film of Ag(001) on YAlO₃(100) / r2SCAN+rVV10 with HSE06 band edges / electron injection barrier 3.18 eV
amorphous Ga1O0.91N0.39 on GaN / dielectric-dependent PBE0 (remark: a learned potential made the glass) / calculated band gap of the dielectric 3.331 eV
LaRu₂(100) [Fd3̄m]/SrTe(100) [Fm3̄m] / r2SCAN+rVV10 (remark: this method failed a lab check: work of separation) / work of separation W_sep 1.08 J/m²
β-(Al₀.₃₇₅Ga₀.₆₂₅)₂O₃/β-Al₁.₅In₀.₂₅Ga₀.₂₅O₃ heterojunction (substrate: β-Al₁.₂₅Ga₀.₇₅O₃(001)) / a dielectric-dependent hybrid + spin-orbit coupling (remark: this method failed a lab check: barrier for holes) / valence band offset Ev(β-(Al0.375Ga0.625)2O3) − Ev(β-Al1.5In0.25Ga0.25O3) 0.140 eV